With DFT (r2SCAN), we obtain for the Lu–Cu complex (Lu(Hf)–Cu(i)) in monoclinic HfO2 in P21/c (in the q = +2 charge state) a mean Bader charge per atom for 2 O atoms lying 1.4 Å from the defect center of -1.17 e, a net atomic charge from Bader analysis for one O atom 2.3 Å from the center of the defect of -1.36 e, a net atomic charge from Bader analysis for one O atom 2.6 Å from the center of the defect of -1.30 e, a net atomic charge from Bader analysis for one Hf atom 2.8 Å from the center of the defect of 2.61 e, a net atomic charge from Bader analysis for one O atom 2.8 Å from the center of the defect of -1.37 e and a net atomic charge from Bader analysis for one O atom 3.0 Å from the center of the defect of -1.36 e.